Formula  Symmetry  Method  Volume [Å³/atom]
Ti3PtC  Imma  r2SCAN  14.2